Computed values

formula, space group, method, result
TiTa2Si2, P4/mbm, PET-OMat-S (machine-learned potential), formation enthalpy -0.7 eV/atom
CoNiB2, Pmc2_1, rev-vdW-DF2, "near-Fermi-level density of states (DOS, window half-width ≈ 0.4 eV) 0.496 states/eV per atom"